Simulation summary

With RPBE, we obtain for Sn diffusion along the coincidence interface of Cu(111) with β-Si3N4(0001) (matched at 9:1 surface cells, rotated by 0°, Si3N4 strained by -0.3% and -0.3%) (remark: the same calculation in r2SCAN missed its lab check; an idealized interface; may depend on the cell's width) an activation energy in the easiest direction minus the bulk value of 0.04 eV and an activation enthalpy of s·δ·Dgb relative to volume diffusion, lowest-energy direction of -0.38 eV.